r2SCAN meta-GGA predicts that a neutral N vacancy (site 1 of 2) in orthorhombic MgSiN2 (Pna21) (32-atom cell, from the pure elements) (remark: doubtful: it includes the strain energy of another functional's geometry) has an E_f of 5.82 eV.
r2SCAN meta-GGA gives a neutral Cu interstitial in Cd2AsP3 (C2) (24-atom cell, from the pure elements) (remark: doubtful: it includes the strain energy of another functional's geometry) an E_f of 1.29 eV.
PET-MAD-S 1.6 (machine-learned potential) gives a neutral Ag vacancy (next to 9 Ag and 3 Au) in AuAg3 (P-6m2) (36-atom cell, Ag-rich) an E_f of 0.83 eV.
PET-OMAD-S (machine-learned potential) gives a neutral vacant silver site in intermetallic Al3Ag (Pm-3m, cubic) (32-atom cell, Al-rich) an E_f of 0.67 eV.
SevenNet-0 (machine-learned potential) gives a neutral vacant silicon site in tin silicide SnSi2 (I4/mmm, tetragonal) (27-atom cell, Sn-rich) an E_f of 0.38 eV.
DFT (PBEsol) predicts that a neutral aluminum-on-indium antisite defect (site 1 of 2) in scandium indium aluminum nitride Sc2In2AlN5 (R3m, rhombohedral) (40-atom cell, from the pure elements) has an E_f of -2.27 eV.
r2SCAN meta-GGA gives neutral interstitial lithium in aluminum nitride AlN (36-atom cell, Al-rich) (remark: doubtful: it includes the strain energy of another functional's geometry) an E_f of 4.53 eV.
DFT (PBEsol) gives a neutral Pd vacancy in Heusler LiPd2Ge (Fm-3m) (32-atom cell, from the pure elements) (remark: doubtful) an E_f of 0.77 eV.
DFT-LDA gives a neutral H interstitial in HfTiSe4 (P-3m1) (24-atom cell, from the pure elements) (remark: doubtful: it includes the strain energy of another functional's geometry) an E_f of 0.18 eV.
DFT-LDA predicts that a neutral vacant selenium site (site 1 of 4) in Ga2SeS (P3m1, trigonal) (48-atom cell, from the pure elements) (remark: doubtful: it includes the strain energy of another functional's geometry) has an E_f of 2.81 eV.
r2SCAN meta-GGA gives a neutral Zn-on-Hf antisite in C15 HfZn2 (Fd-3m) (24-atom cell, Zn-rich) an E_f of -0.33 eV.
DFT (PBE) predicts that a neutral vacant tungsten site in intermetallic ZrW2 (I4_1/amd, tetragonal) (under -2.4% of biaxial strain in the (001) plane, 24-atom cell, W-rich) has an E_f of 3.74 eV.